Simulation summary

- a 6-atom Pt cluster on bare TiC(100), lowest form found, unreacted with the surface: DFT-PBEsol (remark: the same calculation in r2SCAN+rVV10 missed its lab check; a larger cell may hold a lower, longer shape; the program warned about an electronic state) mean adsorption energy per atom relative to free atoms (positive = exothermic) 5.89 eV
- Sn_4 adsorbed on TMS-functionalized α-cristobalite SiO<sub>2</sub>(101) (2.4 O-TMS and 2.4 OH groups per nm²), lowest form found, unreacted with the surface: r²SCAN+rVV10 (remark: this method missed its lab check; may include a change of the surface itself) mean adsorption energy per atom relative to free atoms (positive = exothermic) 2.41 eV, fragmentation energy into adsorbed clusters of 2 and 2 atoms 3.36 eV
- Sn_5 cluster on the clean ZrN(100) surface, lowest form found, unreacted with the surface: DFT-PBEsol (remark: the same calculation in r2SCAN+rVV10 missed its lab check; the program warned about an electronic state) mean adsorption energy per atom relative to free atoms (positive = exothermic) 3.67 eV
- Sn_n cluster (n = 4) on a clean wurtzite ZnO(10-10) slab, lowest form found, unreacted with the surface: rev-vdW-DF2 (remark: the same calculation in r2SCAN+rVV10 missed its lab check; the program warned about an electronic state) mean adsorption energy per atom relative to free atoms (positive = exothermic) 3.19 eV
- niobium cluster (n = 4) on a bare theta-phase TaN(0001) substrate with an tantalum-terminated surface, lowest form found, unreacted with the surface: DFT-PBEsol (remark: the same calculation in r2SCAN+rVV10 missed its lab check; the program warned about an electronic state) mean adsorption energy per atom relative to free atoms (positive = exothermic) 7.30 eV
- Ni_2/TiO<sub>2</sub>(110) (rutile, clean surface), lowest form found, unreacted with the surface: rev-vdW-DF2 (remark: the same calculation in r2SCAN+rVV10 missed its lab check; the program warned about an electronic state; depends on the slab's thickness) mean adsorption energy per atom relative to free atoms (positive = exothermic) 2.90 eV
- cluster of 4 Nb atoms on the clean W termination of WC(0001), lowest form found, unreacted with the surface: DFT-PBEsol (remark: the same calculation in r2SCAN+rVV10 missed its lab check; the program warned about an electronic state) mean adsorption energy per atom relative to free atoms (positive = exothermic) 7.05 eV
- a 3-atom Nb cluster on monolayer 1T-SnS2, lowest form found, including any reaction with the surface: DFT-PBEsol (remark: the same calculation in r2SCAN+rVV10 missed its lab check; it reacts with the surface, and a lower structure may well be missing; the program warned about an electronic state) mean adsorption energy per atom relative to free atoms (positive = exothermic) 8.05 eV
- Sn_2 on Ru(0001) with every fcc hollow filled by H, lowest form found, unreacted with the surface: DFT-PBEsol (remark: the same calculation in r2SCAN+rVV10 missed its lab check; the program warned about an electronic state) mean adsorption energy per atom relative to free atoms (positive = exothermic) 3.84 eV
- Nb_3 cluster on the clean AlN(10-10) surface, lowest form found, unreacted with the surface: DFT-PBEsol (remark: the same calculation in r2SCAN+rVV10 missed its lab check; the program warned about an electronic state; the flat form isn't level) mean adsorption energy per atom relative to free atoms (positive = exothermic) 5.76 eV